Relaxed structures from a DFT study of Mn on Si's site in SiC (P63mc)

They can include metastable forms and reference structures, such as a clean host or a free molecule. Learned potentials proposed many of the starting structures, and made any amorphous part.

A periodic cell (C48MnSi47, charge +1, net moment 2 μB), relaxed in DD-RSH-CAM:
96
Lattice="0 0 10.0772 9.2335 5.3309 0 0 10.6619 0" pbc="T T T"
Si 1.539 2.7 0.012
Si 4.612 2.664 0.002
Si 0.001 5.338 0.001
Si 3.079 5.332 0.004
Si 6.126 5.317 0.011
Si 1.573 7.979 0.012
Si 4.623 7.991 0.001
Si 7.695 8.031 0.012
Si 3.108 10.646 0.012
Si 6.159 10.662 0.003
Si 7.67 13.309 0.011
C 1.538 2.672 1.891
C -0.001 5.335 1.887
C 3.078 5.33 1.888
C 6.15 5.328 1.891
C 1.545 7.995 1.892
C 4.62 7.995 1.887
C 7.692 8.002 1.892
C 3.084 10.661 1.891
C 6.155 10.662 1.887
C 4.615 13.325 1.887
C 7.692 13.323 1.891
C 0 0 1.987
Si 3.077 1.779 2.522
Si 4.608 4.438 2.523
Si 7.669 4.427 2.528
Si 1.537 4.451 2.523
Si 0.001 7.106 2.522
Si 3.084 7.103 2.523
Si 6.152 7.107 2.522
Si 9.231 7.136 2.528
Si 1.563 9.761 2.528
Si 4.623 9.769 2.523
Si 7.693 9.781 2.523
Si 6.149 12.435 2.523
C 3.076 1.778 4.413
C 1.536 4.447 4.414
C 4.612 4.439 4.413
C 7.691 4.44 4.42
C 0.001 7.111 4.414
C 3.081 7.106 4.413
C 6.155 7.105 4.414
C 9.231 7.113 4.421
C 1.544 9.773 4.421
C 4.62 9.771 4.413
C 7.693 9.777 4.413
C 6.153 12.438 4.413
Si 0.001 0 5.03
Si 1.541 2.672 5.032
Si 3.077 5.33 5.037
Si 6.148 5.329 5.033
Si 1.545 7.993 5.033
Si 4.618 7.996 5.038
Si 7.689 8.003 5.033
Si 3.087 10.663 5.034
Si 6.155 10.663 5.039
Si 9.232 10.665 5.037
Si 4.617 13.325 5.038
Si 7.692 13.321 5.033
C -0.001 0 6.938
C 1.537 2.672 6.92
C 4.615 2.666 6.927
C 0 5.333 6.926
C 3.076 5.331 6.925
C 6.15 5.327 6.921
C 1.547 7.994 6.92
C 4.618 7.994 6.927
C 7.693 8.002 6.92
C 3.083 10.66 6.921
C 6.156 10.662 6.926
C 7.692 13.325 6.921
Si 1.553 0.898 7.526
Si 7.679 6.229 7.527
Si 0.003 8.868 7.527
Si 3.079 3.556 7.553
Si 1.54 6.219 7.553
Si 4.614 6.218 7.554
Si 3.084 8.885 7.552
Si 6.154 8.888 7.554
Si 9.232 8.889 7.551
Si 7.694 11.549 7.554
Si 4.621 11.552 7.553
Si 6.155 14.213 7.551
C 1.639 0.947 9.415
C 0 3.562 9.45
C 3.081 3.559 9.45
C 1.544 6.215 9.449
C 7.589 6.283 9.413
C 0.006 8.764 9.414
C 3.088 8.883 9.45
C 6.152 8.892 9.45
C 4.607 6.22 9.45
C 7.693 11.541 9.451
C 4.623 11.551 9.45
C 6.153 14.213 9.45
Mn 9.229 5.33 10.052

A periodic cell (C48MnSi47, net moment 3 μB), relaxed in DD-RSH-CAM with forces of up to 0.17 eV/Å left:
96
Lattice="0 0 10.0772 9.2335 5.3309 0 0 10.6619 0" pbc="T T T"
Si 3.082 5.336 0.001
Si 6.126 5.325 0.004
Si 1.554 7.983 0.005
Si 7.692 8.018 0.004
Si 6.161 10.662 0.001
Si 7.677 13.302 0.004
C 1.541 2.669 1.885
C 4.615 2.664 1.886
C 0 5.331 1.887
C 3.075 5.333 1.889
C 6.147 5.324 1.893
C 1.541 7.996 1.89
C 4.617 7.997 1.888
C 7.696 7.998 1.889
C 3.082 10.663 1.886
C 6.156 10.658 1.889
C 7.686 13.321 1.893
C 9.221 15.985 1.995
Si 0.002 1.794 2.524
Si 3.076 1.777 2.518
Si 1.538 4.444 2.517
Si 4.607 4.439 2.52
Si 3.079 7.105 2.519
Si 6.153 7.105 2.516
Si 1.555 9.766 2.525
Si 4.617 9.773 2.517
Si 7.692 9.776 2.519
Si 6.148 12.432 2.52
Si 9.23 12.438 2.517
Si 7.674 15.091 2.531
C 0.002 1.781 4.423
C 3.077 1.778 4.412
C 1.537 4.447 4.41
C 4.609 4.44 4.412
C 3.077 7.11 4.412
C 6.153 7.106 4.411
C 1.544 9.773 4.423
C 4.618 9.771 4.41
C 7.695 9.773 4.412
C 6.148 12.434 4.413
C 9.23 12.438 4.412
C 7.685 15.098 4.429
Si 0 0 5.04
Si 1.543 2.673 5.037
Si 4.614 2.665 5.04
Si -0.001 5.331 5.039
Si 3.075 5.334 5.036
Si 6.146 5.328 5.037
Si 1.538 7.994 5.035
Si 4.617 7.997 5.039
Si 7.692 7.997 5.034
Si 3.085 10.664 5.037
Si 6.156 10.658 5.037
Si 7.687 13.319 5.038
C 0.006 0.003 6.944
C 1.542 2.679 6.917
C 4.615 2.666 6.928
C 3.078 5.336 6.922
C 6.146 5.326 6.921
C 1.541 7.993 6.923
C 4.615 7.996 6.927
C 7.693 8 6.921
C 3.089 10.659 6.918
C 6.158 10.659 6.922
C 9.232 10.662 6.927
C 7.685 13.321 6.922
Si 7.679 6.222 7.539
Si 9.227 14.2 7.543
Si 1.57 0.909 7.558
Si 0.003 3.553 7.555
Si 3.081 3.562 7.559
Si 6.153 3.552 7.559
Si 1.539 6.219 7.557
Si 4.613 6.222 7.56
Si 3.077 8.889 7.556
Si 6.155 8.885 7.557
Si 4.624 11.55 7.559
Si 7.694 11.545 7.561
C 1.695 0.982 9.399
C 7.569 6.27 9.417
C 9.212 14.08 9.42
C 0.007 3.552 9.452
C 3.094 3.582 9.453
C 1.542 6.21 9.451
C 4.601 6.226 9.455
C 3.079 8.893 9.452
C 6.148 8.893 9.451
C 7.691 11.532 9.456
C 4.646 11.551 9.452
C 6.156 14.215 9.455
Mn 0.029 10.675 10.033
Si 1.568 2.678 10.066
Si 4.618 2.667 10.072
Si 4.615 7.996 10.075
Si 3.101 10.682 10.066
Si 9.232 10.66 10.075

A periodic cell (C48MnSi47, charge -1, net moment 4 μB), relaxed in DD-RSH-CAM with forces of up to 0.16 eV/Å left:
96
Lattice="0 0 10.0772 9.2335 5.3309 0 0 10.6619 0" pbc="T T T"
Si 3.079 5.332 -0.001
Si 6.157 10.662 -0.001
C 1.543 2.672 1.884
C 4.617 2.666 1.885
C 3.077 5.331 1.891
C 6.144 5.332 1.887
C 1.542 7.986 1.886
C 4.616 7.996 1.885
C 7.687 8.005 1.885
C 3.085 10.662 1.884
C 6.155 10.662 1.891
C 9.232 10.661 1.885
C 7.689 13.318 1.888
C 9.226 5.326 1.995
Si 3.076 1.776 2.514
Si 1.537 4.444 2.516
Si 4.612 4.441 2.519
Si 7.676 4.432 2.52
Si 3.078 7.106 2.518
Si 6.153 7.107 2.516
Si 9.23 7.122 2.513
Si 1.549 9.764 2.513
Si 4.616 9.772 2.516
Si 7.692 9.775 2.518
Si 6.151 12.436 2.519
Si 9.231 12.437 2.516
C 0 1.781 4.418
C 3.076 1.777 4.412
C 1.537 4.447 4.411
C 4.612 4.44 4.413
C 7.689 4.439 4.424
C 3.08 7.107 4.412
C 6.156 7.107 4.414
C 1.542 9.772 4.419
C 4.619 9.77 4.411
C 7.694 9.776 4.412
C 6.151 12.437 4.413
C 9.232 12.44 4.414
Si 1.54 2.671 5.037
Si 4.615 2.665 5.04
Si 0 5.333 5.039
Si 3.077 5.332 5.038
Si 6.152 5.329 5.04
Si 1.542 7.995 5.038
Si 4.619 7.995 5.039
Si 7.695 8 5.037
Si 3.083 10.66 5.037
Si 6.156 10.661 5.038
Si 7.69 13.325 5.04
Si 0 0 5.053
C 0.002 0.001 6.949
C 1.54 2.674 6.917
C 4.615 2.665 6.927
C 0.001 5.335 6.926
C 3.078 5.331 6.922
C 6.15 5.329 6.922
C 1.545 7.992 6.919
C 4.62 7.995 6.926
C 7.694 8.004 6.918
C 3.086 10.659 6.917
C 6.156 10.663 6.922
C 7.691 13.324 6.922
Si 1.562 0.902 7.573
Si 0.002 3.555 7.557
Si 3.079 3.557 7.564
Si 6.158 3.555 7.56
Si 1.543 6.218 7.564
Si 4.615 6.219 7.564
Si 7.679 6.232 7.574
Si 0.004 8.865 7.575
Si 3.08 8.885 7.558
Si 6.156 8.889 7.564
Si 4.62 11.55 7.564
Si 7.694 11.549 7.565
C 1.696 0.979 9.412
C 7.544 6.311 9.42
C 0.004 8.709 9.422
C 0.001 3.553 9.45
C 3.099 3.58 9.455
C 6.16 3.557 9.453
C 1.553 6.19 9.455
C 4.589 6.227 9.455
C 3.078 8.887 9.45
C 6.137 8.911 9.454
C 7.687 11.523 9.456
C 4.651 11.555 9.455
Mn -0.001 0 10.043
Si 1.561 2.673 10.06
Si 4.62 2.668 10.068
Si 0.001 5.326 10.069
Si 6.138 5.347 10.065
Si 1.539 7.972 10.064
Si 4.612 8.001 10.068
Si 7.673 8.009 10.063
Si 3.096 10.678 10.061
Si 7.699 13.305 10.066

A periodic cell (C48MnSi47, charge -2, net moment 5 μB), relaxed in DD-RSH-CAM:
96
Lattice="0 0 10.0772 9.2335 5.3309 0 0 10.6619 0" pbc="T T T"
Mn 0.001 0.001 0.005
Si 3.079 5.332 0.001
Si 6.157 10.662 0.001
C 1.538 2.666 1.885
C 4.617 2.666 1.884
C -0.001 5.332 1.886
C 3.076 5.333 1.893
C 6.154 5.33 1.885
C 1.539 7.998 1.884
C 4.617 7.996 1.886
C 7.695 7.996 1.884
C 3.078 10.661 1.885
C 6.155 10.66 1.893
C 7.693 13.327 1.885
C 0 0.001 2.096
Si -0.001 1.761 2.538
Si 3.072 1.774 2.512
Si 1.536 4.438 2.513
Si 4.618 4.444 2.512
Si 7.707 4.45 2.536
Si 3.072 7.112 2.513
Si 6.159 7.104 2.512
Si 1.524 9.782 2.538
Si 4.611 9.774 2.513
Si 7.695 9.767 2.512
Si 6.157 12.44 2.512
Si 9.232 12.445 2.512
C 3.074 1.775 4.412
C 4.609 4.438 4.408
C 7.67 4.429 4.439
C 1.538 4.452 4.409
C -0.001 7.113 4.412
C 3.085 7.105 4.408
C 6.159 7.105 4.412
C 9.232 7.134 4.441
C 1.561 9.76 4.44
C 4.624 9.768 4.409
C 7.695 9.781 4.408
C 6.148 12.435 4.408
Si -0.001 -0.001 5.032
Si 1.536 2.676 5.042
Si 4.612 2.663 5.037
Si 0 5.338 5.039
Si 3.078 5.332 5.037
Si 6.148 5.323 5.043
Si 1.549 7.994 5.043
Si 4.623 7.993 5.039
Si 7.697 8.006 5.043
Si 3.085 10.654 5.042
Si 6.157 10.662 5.037
Si 7.685 13.325 5.043
C -0.001 0 6.926
C 1.542 2.679 6.915
C 4.613 2.663 6.925
C 0.001 5.335 6.927
C 3.079 5.33 6.923
C 6.142 5.327 6.916
C 1.551 7.985 6.915
C 4.62 7.995 6.927
C 7.691 8.012 6.915
C 3.092 10.658 6.915
C 6.156 10.663 6.924
C 7.684 13.318 6.915
Si 1.556 0.898 7.565
Si 0.001 3.552 7.558
Si 3.077 3.555 7.568
Si 6.158 3.555 7.557
Si 1.543 6.219 7.568
Si 4.617 6.219 7.568
Si 7.678 6.231 7.564
Si 0.002 8.865 7.565
Si 3.077 8.886 7.557
Si 6.157 8.888 7.568
Si 4.618 11.549 7.568
Si 7.695 11.551 7.568
C 1.711 0.988 9.377
C 6.16 3.557 9.45
C 7.526 6.319 9.377
C 0.003 8.689 9.377
C 3.077 8.887 9.45
C 0 3.552 9.45
C 3.099 3.582 9.459
C 1.553 6.187 9.459
C 4.586 6.225 9.459
C 6.134 8.913 9.459
C 7.684 11.522 9.459
C 4.652 11.555 9.459
Si 1.559 2.659 10.056
Si 4.622 2.669 10.067
Si 0 5.324 10.068
Si 6.153 5.352 10.056
Si 1.524 7.982 10.056
Si 4.61 8 10.068
Si 7.674 7.991 10.055
Si 3.083 10.683 10.056
Si 7.712 13.316 10.057

A periodic cell (C48MnSi47, charge +3), relaxed in DD-RSH-CAM:
96
Lattice="0 0 10.0772 9.2335 5.3309 0 0 10.6619 0" pbc="T T T"
Si 1.529 2.689 0.012
Si 4.611 2.662 0.003
Si 0.005 5.344 0.002
Si 3.082 5.334 0.001
Si 6.146 5.313 0.012
Si 1.567 7.995 0.01
Si 4.629 7.994 0
Si 7.706 8.023 0.011
Si 3.094 10.64 0.011
Si 6.159 10.665 0.001
Si 7.674 13.328 0.012
C 0.002 0.001 1.854
C 1.541 2.674 1.888
C 4.612 2.662 1.887
C 0 5.338 1.887
C 3.079 5.331 1.885
C 6.15 5.328 1.888
C 1.545 7.992 1.887
C 4.622 7.993 1.885
C 7.694 8.005 1.887
C 3.085 10.659 1.886
C 6.155 10.662 1.886
C 7.69 13.322 1.888
Si 0.005 1.804 2.51
Si 4.618 4.442 2.525
Si 1.547 4.452 2.525
Si 0.01 7.112 2.522
Si 3.092 7.107 2.524
Si 6.165 7.112 2.521
Si 1.568 9.762 2.51
Si 4.63 9.773 2.524
Si 7.702 9.785 2.524
Si 3.082 12.44 2.522
Si 6.157 12.44 2.526
Si 7.682 15.095 2.512
C 0.001 1.775 4.4
C 3.078 1.778 4.409
C 1.54 4.445 4.413
C 4.617 4.443 4.412
C 7.697 4.444 4.4
C 0.001 7.111 4.409
C 3.081 7.11 4.412
C 6.159 7.108 4.408
C 1.539 9.776 4.399
C 4.619 9.774 4.411
C 7.697 9.775 4.412
C 6.155 12.441 4.413
Si 1.53 2.663 5.041
Si 4.604 2.662 5.048
Si 3.068 5.328 5.048
Si 6.144 5.33 5.042
Si 9.224 5.328 5.026
Si 1.53 7.99 5.04
Si 4.608 7.992 5.047
Si 7.682 7.997 5.042
Si 3.069 10.659 5.041
Si 6.144 10.66 5.049
Si 9.223 10.661 5.048
Si 7.685 13.321 5.043
C 1.538 2.665 6.925
C 4.619 2.667 6.925
C 0.004 5.335 6.925
C 3.081 5.333 6.926
C 6.163 5.33 6.926
C 1.541 8.003 6.924
C 4.623 7.997 6.924
C 7.701 7.996 6.926
C 0.001 10.661 6.908
C 3.078 10.661 6.924
C 6.16 10.664 6.926
C 7.697 13.331 6.926
Si 1.528 0.882 7.538
Si 7.699 6.216 7.538
Si 9.232 14.22 7.537
Si 3.072 3.551 7.56
Si 6.149 3.55 7.563
Si 1.536 6.219 7.559
Si 4.614 6.215 7.56
Si 3.076 8.879 7.56
Si 6.152 8.883 7.559
Si 9.227 8.887 7.562
Si 4.609 11.548 7.56
Si 7.69 11.55 7.561
C 3.071 3.546 9.447
C 1.541 6.228 9.447
C 4.624 6.214 9.447
C 3.089 8.877 9.447
C 6.16 8.883 9.447
C 9.232 8.898 9.449
C 4.607 11.546 9.447
C 7.694 11.556 9.448
C 1.53 0.882 9.453
C 7.701 6.217 9.454
C 0 8.891 9.453
C 6.146 14.209 9.45
Mn 0.001 10.661 10.055

A periodic cell (C48MnSi47, charge +3, net moment 2 μB), relaxed in DD-RSH-CAM:
96
Lattice="0 0 10.0772 9.2335 5.3309 0 0 10.6619 0" pbc="T T T"
Si 1.543 2.702 0.011
Si 4.618 2.666 0.003
Si 0.005 5.341 0.001
Si 3.084 5.335 0.004
Si 6.131 5.32 0.011
Si 1.575 7.978 0.009
Si 4.628 7.996 0.001
Si 7.696 8.036 0.009
Si 3.112 10.646 0.012
Si 6.162 10.664 0.004
Si 7.674 13.312 0.011
C 1.538 2.672 1.889
C 4.612 2.662 1.885
C 0.001 5.339 1.885
C 3.08 5.328 1.885
C 6.15 5.327 1.889
C 1.55 7.989 1.887
C 4.624 7.992 1.884
C 7.694 8.008 1.887
C 3.084 10.656 1.889
C 6.154 10.664 1.886
C 7.689 13.323 1.888
C 0.003 0.001 1.985
Si 0.003 1.809 2.527
Si 4.62 4.44 2.526
Si 1.546 4.453 2.523
Si 0.01 7.114 2.52
Si 3.096 7.104 2.523
Si 6.167 7.112 2.52
Si 1.569 9.758 2.526
Si 4.63 9.773 2.523
Si 7.702 9.789 2.523
Si 3.083 12.44 2.52
Si 6.156 12.44 2.526
Si 7.679 15.094 2.53
C -0.001 1.781 4.415
C 3.077 1.777 4.407
C 1.538 4.445 4.409
C 4.615 4.441 4.41
C 7.691 4.441 4.417
C 0 7.109 4.406
C 3.08 7.106 4.409
C 6.156 7.109 4.406
C 1.541 9.772 4.415
C 4.618 9.772 4.409
C 7.694 9.778 4.408
C 6.153 12.439 4.411
Si 1.53 2.667 5.041
Si 4.603 2.661 5.045
Si 3.067 5.325 5.045
Si 6.139 5.33 5.042
Si 9.224 5.328 5.039
Si 1.532 7.985 5.039
Si 4.606 7.992 5.046
Si 7.678 8.001 5.039
Si 3.071 10.658 5.041
Si 6.142 10.659 5.045
Si 9.221 10.659 5.045
Si 7.682 13.318 5.042
C 0.002 0.001 6.935
C 1.543 2.673 6.918
C 0.003 5.331 6.923
C 3.08 5.331 6.922
C 6.152 5.33 6.919
C 1.546 7.994 6.916
C 4.619 7.998 6.924
C 7.697 8.005 6.916
C 3.087 10.66 6.918
C 6.158 10.664 6.922
C 4.623 13.33 6.923
C 7.693 13.324 6.919
Si 1.547 0.894 7.532
Si 7.679 6.228 7.529
Si -0.001 8.869 7.529
Si 3.076 3.552 7.56
Si 6.152 3.553 7.561
Si 1.536 6.214 7.558
Si 4.608 6.217 7.559
Si 3.073 8.881 7.56
Si 6.148 8.886 7.558
Si 9.227 8.884 7.56
Si 7.688 11.545 7.559
Si 4.613 11.55 7.56
C 0 3.564 9.449
C 3.084 3.558 9.448
C 6.153 3.552 9.45
C 1.545 6.212 9.446
C 4.608 6.22 9.447
C 7.588 6.286 9.409
C 0.005 8.762 9.41
C 3.087 8.879 9.449
C 6.151 8.895 9.446
C 7.691 11.542 9.447
C 1.643 11.609 9.413
C 4.623 11.551 9.448
Mn 9.231 5.331 10.051
